## ZrGe2Si3N8 [Imm2], neutral Ge vacancy, 28-atom cell, from the pure elements
optPBE-vdW results
remark: doubtful: it includes the strain energy of another functional's geometry
E_f: 6.30 eV

## GaAl₅PAs₅ [R3], neutral V_As defect (site 2 of 3), 24-atom cell, from the pure elements
DFT-r2SCAN results
E_f: 4.29 eV

## ZrTa₂AlC₂ [P6₃/mmc], neutral Oᵢ defect, 48-atom cell, from the pure elements
SevenNet-0 (machine-learned potential) results
E_f: -1.96 eV

## Sr3Pd7Al2 [C2/m], neutral Pd-on-Al antisite, 36-atom cell, from the pure elements
DFT-r2SCAN results
E_f: 1.39 eV

## Y₂PdGa₇ [P4̄m2], neutral Ga_Y defect, 30-atom cell, from the pure elements
optB88-vdW results
remark: doubtful: it includes the strain energy of another functional's geometry
E_f: 2.42 eV

## Au₅Cu₃Sn₈ [P3m1], neutral Nᵢ defect, 48-atom cell, from the pure elements
DFT-r2SCAN results
E_f: 2.15 eV

## Ti₂Ir₃Pt₃ [Pmmm], neutral V_Ti defect, 32-atom cell, from the pure elements
DFT-PBEsol results
E_f: 4.67 eV

## CaIn₂SnO₆ [R3], neutral Fᵢ defect, 30-atom cell, from the pure elements
DFT-r2SCAN results
E_f: 0.03 eV

## Mg₆CuGa₂ [P6̄2m], neutral Ga_Mg defect (13-fold site), 27-atom cell, from the pure elements
DFT-HSE06 results
remark: doubtful: it includes the strain energy of another functional's geometry
E_f: 0.29 eV

## Mg₃Au₂Zn₂ [Cmmm], neutral Au_Zn defect, 28-atom cell, from the pure elements
MS1 results
remark: doubtful: it includes the strain energy of another functional's geometry
E_f: -0.96 eV

## Ti3Ag4 [I4/mmm], neutral Ag-on-Ti antisite (next to 6 Ag and 8 Ti), 35-atom cell, Ag-rich
PET-OMat-S (machine-learned potential) results
E_f: 0.98 eV

## Ba₆HfO₈ [Fm3̄m], neutral V_Ba defect, 30-atom cell, from the pure elements
DFT-PBEsol results
E_f: 6.82 eV

## Ru₃Ir₂Cu₂Al₃ [P1̄], neutral Ru_Ir defect, 30-atom cell, from the pure elements
DFT-PBEsol results
E_f: 0.60 eV

## HfPt₄S₂Se₈ [P3̄m1], neutral Liᵢ defect, 45-atom cell, from the pure elements
optB88-vdW results
remark: doubtful: it includes the strain energy of another functional's geometry
E_f: -1.42 eV

## In₂Ga₂PSb₃ [Amm2], neutral Sb_P defect, 32-atom cell, from the pure elements
DFT-r2SCAN results
E_f: -0.03 eV

## Mg₃Y₃PdGa₂ [P31m], neutral Pd_Ga defect, 27-atom cell, from the pure elements
LAK results
remark: doubtful: it includes the strain energy of another functional's geometry
E_f: 0.08 eV